Calculated properties

## Mg6La2Ge3 (P-62m, #189)
DFT-r2SCAN results
g(E_F): 0.14 per eV per atom

## Ag5DyF8 (I-4, #82)
DFT-r2SCAN results
ΔE_f: -2.11 eV atom⁻¹

## Pd6Si5 (P2_1/m, #11)
DFT-r2SCAN results
atomic volume: 15.0 Å³ per atom

## Ba2LaCr2TaO8 (P4/mmm)
r2SCAN+U results
bandgap pressure coefficient α_P: -54.5 meV/GPa
theoretical bandgap volume deformation potential α_V: 7.14 eV
theoretical dE_g^dir/d ln V: 7.14 eV
slope of ln(magnetic moment) vs. ln(volume): 0.42
inverse volume compressibility: 131 GPa

## Au5PdCa8 (I-4, #82)
DFT-r2SCAN results
occupation n_4d per Pd atom: 9.7
band center ε_4d − E_F of occupied Pd states: -2.76 eV
occupation n_5d per Au atom: 9.9
band center ε_5d − E_F of occupied Au states: -4.79 eV

## Ga3Rh4Ge (P4/mmm, #123)
DFT-r2SCAN results
occupation n_4d per Rh atom: 8.4
band center ε_4d − E_F of occupied Rh states: -3.12 eV
occupation n_4s per Ga atom: 1.0
band center ε_4s − E_F of occupied Ga states: -8.01 eV
occupation n_4p per Ga atom: 2.0
band center ε_4p − E_F of occupied Ga states: -4.86 eV

## La2CoIr3Si4 (P-4m2)
DFT-r2SCAN results
g(E_F): 0.60 per eV per atom

## YLaSb (I4/mmm, #139)
r2SCAN+rVV10 results
d_NN(Y–Sb): 3.23 Å
d_NN(La–Sb): 3.38 Å